Calculated properties

Q: What does PBEsol give for K on Al's site in wurtzite AlN in P63mc (charge -2)?
A: The K-N bond length (3 nearest N atoms) is 2.32 Å, the K–N bond-stretching force constant (3 nearest N neighbours) is 7.0 eV/Å², the K–N distance (4th nearest N atom) is 2.39 Å and the spring constant along the line from potassium to the 4th closest nitrogen atom is 5.9 eV/Å².